Simulation summary

We ran HSE06 on r2SCAN geometries on a Ga atom (with a share of the trapped electrons; neighbours O at 1.84, 1.96 and 2.03 Å; nearest metal Zn at 2.53 Å; 1.61 Å from the defect) at an O vacancy (charge 0; the missing O was bonded to 1 In, 1 Ga and 1 Zn; nearest metals Zn at 1.5 Å, Ga at 1.6 Å, In at 2.5 Å, Ga at 3.1 Å and Ga at 3.1 Å) in amorphous multicomponent oxide with In, Ga and Zn cations in a mole ratio of 1:3:2 (remark: such values missed their lab check; a learned potential made the glass) and found that its quadrupole coupling C_Q of ⁷¹Ga is -26.1 MHz and its field-gradient asymmetry η is 0.83.
We ran PBEsol on polar orthorhombic (Pca21) Hf0.5Zr0.5O2 with La on 6.25% of the cation sites and compensating vacancies on 1.56% of the O sites ((001) film at 0% biaxial strain, one quasi-random Hf15Zr15La2O63 cell, uniform polarization reversal through the tetragonal structure) (remark: not checked against measurements; the tetragonal structure is distorted) and found that its switching barrier is 51.6 meV per formula unit, its energy of the reversed state relative to the start, with the dopants left in place is 37.5 meV per formula unit and its spontaneous polarization (half the charge switched along c) is 47.1 μC/cm².
We ran r2SCAN+rVV10 on the reaction Mo(NtBu)2(NMe2)2 → Mo(NtBu)2(NMe2)* + NMe2* (Mo(NtBu)2(NMe2)2 = bis(tert-butylimido)bis(dimethylamido)molybdenum) at a full inhibitor layer of trimethoxy(propyl)silane (bound by Si(nPr)(OMe)3 → SiC5H13O2* + CH3O*; 1.7 per nm²), less one molecule per cell, on bare TiN(100) slab (1.78 nm² cell) (remark: not checked against measurements; from a constrained structure, not a true saddle) and found that its transition-state energy (relative to the separated reactants) is 0.24 eV, its activation barrier (from the adsorbed state) is 1.52 eV and its shift of the transition-state energy by the inhibitor (inhibited less uninhibited surface, each at its best site) is 3.27 eV.
When the reaction Si-O + HF → Si-F + H-O of one molecule with one Si-O bond in amorphous SiOC (9 at.% C, no H, modeled as Si42C10O64) (at one 1.6 Å bond picked as typical, with the attacked Si bonded to 3 O and 1 C, and the leaving O to 2 Si at an angle of 131° to the bond) is calculated with r2SCAN+rVV10 (remark: the glass is a bond-switching model; the attacked bond doesn't fully break; a higher saddle may lie on the way), the zero-point correction to the transition-state energy (relative to the free gas and the empty glass) is 0.06 eV.
We ran PBEsol on rescaled r2SCAN geometries on a freestanding [110]-oriented nanowire, 1.26 nm in diameter, of WSi2 (No. 139) (42 atoms per repeat, as W14Si28, 300 K, current along the wire) (remark: not checked against measurements; functionals differ widely on its moments; its moments gain little, and may vanish with more k-points; the k-mesh may miscount a channel; very sensitive to the Fermi level) and found that its ballistic conductance (Fermi level shifted by -0.2 eV) is 3.48 G₀, its ballistic conductance (Fermi level shifted by -0.1 eV) is 1.36 G₀, its ballistic conductance (Fermi level shifted by +0.1 eV) is 3.76 G₀ and its ballistic conductance (Fermi level shifted by +0.2 eV) is 4.40 G₀.
We ran r2SCAN on the N-for-O substitution in amorphous In-Zn oxide with 5 In to every 1 Zn (at an O site originally bonded to Zn at 1.97 Å, Zn at 2.01 Å, In at 2.16 Å, In at 2.18 Å) (remark: a learned potential made the glass; not checked against measurements, and a related check on crystals missed; a single hole may be bound too weakly; one site in one model; in a larger cell the conduction band may take its electrons) and found that its transition level below conduction band (+1/0) is 0.39 eV and its transition level above valence band (+1/0) is 0.35 eV.
We ran PBEsol on an amorphous HfO2 layer between W(110) electrodes (interface 2) (remark: one small model of the interface; the same calculation in HSE06 failed its lab check on electron barriers) and found that its hole barrier from the Fermi level to the oxide's VBM is 2.94 eV.
When a free pair of neutral technetium and tungsten atoms (lowest electronic state found, positive if the W end is positive) is calculated with scalar-relativistic r2SCAN, the dipole moment (1.4 Å apart) is -0.43 D, the dipole moment (1.5 Å apart) is -0.06 D, the dipole moment (1.6 Å apart) is 0.03 D, the dipole moment (1.8 Å apart) is -0.18 D and the dipole moment (2 Å apart) is -0.08 D.
We ran r2SCAN on a Ga atom (bonded to 4 O; 3.47 Å from the defect) at interstitial H (charge -1; as H on metal; nearest metals Ga at 1.7 Å, Ga at 2.0 Å, Zn at 2.9 Å, Ga at 2.9 Å and Ga at 3.4 Å) in low-density non-crystalline InGaZnO4 (mass density 5.53 g/cm³) (remark: such values missed their lab check; a learned potential made the glass; usually not the lowest form at this charge; includes a lasting rearrangement of the glass) and found that its quadrupole coupling C_Q of ⁷¹Ga is 8.5 MHz and its field-gradient asymmetry η is 0.54.
When a Si atom (in SiH3; bonded to 3 H, and to Si of the surface) of the adsorbed product of the step Si-H* + SiH3(NiPr2) → Si-SiH3* + HNiPr2 on Si(100)-(2×1), with one H on each dimer atom (coverage 0.85 per nm²) is calculated with HSE06 ΔSCF on r2SCAN+rVV10 geometries (remark: not checked against measurements; the product may have lower forms), the core-level Si 2p3/2 binding-energy shift (relative to Si bonded to 3 H and N in gaseous SiH3(NiPr2)) is -1.62 eV.
We ran rev-vdW-DF2//r2SCAN+rVV10 on RuO4 adsorbed on a full inhibitor layer of trichloro(propyl)silane (bound by Si(nPr)Cl3 → SiC3H7Cl* + 2 Cl*; 1.3 per nm²) on clean Ru(0001) (1.57 nm² cell) (remark: not checked against measurements) and found that its molecular adsorption energy (negative if bound) is -4.09 eV.
When Pt-site Ag in free-standing 1T-PtSe2 single layer is calculated with rev-vdW-DF2 (remark: a lower bound, as the guest's own compounds aren't counted; not checked against measurements), the formation energy when neutral (Pt-rich, with Ag from fcc Ag) is 2.19 eV and the formation energy when neutral (Se-rich, with Ag from fcc Ag) is 1.31 eV.
When glide on (0001) with slip vector 1/3[2-1-10] in SiC (No. 186) (4H polytype, in the shuffle set, under 3% tensile strain along the plane's normal, counting the work against that constant stress) is calculated with PBEsol on r2SCAN geometries (remark: not checked against measurements), the unstable stacking fault energy (relaxed only along the normal) is 3696 mJ/m².
When the reaction Hf(MeCp)2Me(OMe) → C14H19HfO* + H* (by C-H scission; Hf(MeCp)2Me(OMe) = methoxo(methyl)bis(methylcyclopentadienyl)hafnium) on clean Cu(111) (1.48 nm² cell) is calculated with RPBE//r2SCAN+rVV10 (remark: r2SCAN+rVV10 missed its lab check on barriers), the activation barrier (from the adsorbed state) is 2.11 eV and the transition-state energy (relative to the separated reactants) is 2.70 eV.
When a (001) superlattice of rutile TiO2 and SnO2 (1 and 3 cation planes in turn, stress-free, space group Cmmm, the ideal rutile cell's axes a ≤ b, single domain at 0 K and fixed strain) is calculated with LDA (remark: the same calculation in r2SCAN+rVV10 missed its lab check; undoped rutile TiO2 comes out much too soft), the mean static permittivity is 20.1, the static permittivity normal to the layers is 18.6, the static permittivity along a is 20.8, the static permittivity along b is 20.8 and the static permittivity along c is 18.6.
When the band of the torsion of CH3 bonded to N (mixed with the torsion of CH3 bonded to Si; the lower in wavenumber of 2 such; one mode per cell) at the reacting site after the step O-H* + SiMe2(NMe2)2 → O-SiMe2(NMe2)* + HNMe2 on hydroxylated m-HfO2(-111) (2.3 terminal OH and 2.3 μ-OH per nm²) (1.3 nm² cell) is calculated with PBEsol (remark: not checked against measurements; the product may have lower forms), the infrared intensity (per cell, field normal to the surface) is 0.2 km/mol.
We ran rev-vdW-DF2 on substitutional Ru at the Ni site 0.3 Å below the Ni/Si-terminated NiSi(111) surface (axes b < a < c) (remark: this method missed its lab check on pure metals) and found that its substitution energy (Ru taken from solid Ru, Ni returned to ferromagnetic solid Ni) is 0.05 eV and its segregation energy (from the like site 4.0 Å deep, negative if this site is favored) is -0.07 eV.
When gaseous Ru(PMe3) (name: (trimethylphosphine)ruthenium) is calculated with ωB97M-V//ωB97X-D3(BJ) (remark: not checked against measurements; spin-contaminated), the vertical electron affinity is 0.14 eV and the anion vertical detachment energy is 0.29 eV.
When an interstitial Pt atom in β-Si3N4 (charge +1, spin 1/2, about Ci symmetry, nucleus: Si with 4 N at 1.71 to 1.77 Å, 2.84 Å from the atom with the most spin, mean of 2 alike) is calculated with r2SCAN on HSE06 geometries (remark: the isotropic part lacks core polarization), the isotropic ²⁹Si hyperfine coupling a is -1.05 MHz and the axial ²⁹Si hyperfine coupling b (A∥ = a + 2b) is -0.56 MHz.
When substitutional Zr on the Si site in zinc-blende Ge0.5Si0.5 (No. 216) is calculated with r2SCAN with HSE06 band edges, the only stable charge is 0.00 e.
We ran PBEsol on AgCdSb (F-43m) (r2SCAN structure) (remark: without dispersion, so weakly bound layers or chains may lie too far apart) and found that its mean Fermi velocity is 9.35 ×10⁵ m/s.
We ran r2SCAN on interstitial F in Pt (Fm-3m) (most stable site, F next to 4 Pt) (remark: run without spin, though r2SCAN would give the crystal moments) and found that its shortest F-Pt distance is 2.09 Å and its distance of F from the nearest ideal Pt site is 1.71 Å.
When the aqueous-phase transformation of the distorted octahedral complex [TiBr(OH)3(H2O)2] into the trigonal bipyramidal complex [TiBr(OH)3(H2O)] (both singlets) (balanced by liquid water) is calculated with LC-ωPBE-D3(BJ)/SMD//B3LYP-D4 with no outer waters (remark: not checked against measurements), the standard Gibbs energy change at 25 °C is 7.3 kJ/mol.
We ran r2SCAN on r2SCAN+rVV10 geometries on a freestanding Al2O3 thin film with (100) surfaces and 6 cation layers derived from the bulk θ structure (C2/m) (indexed on a 11.8 × 2.9 × 5.6 Å cell, 2×1 cell, with 2 H2O taken up on each face per 33 Å² cell) (remark: not checked against measurements; sensitive to the arrangement of H) and found that its magnitude of the difference between its faces' vacuum levels is 0.00 eV.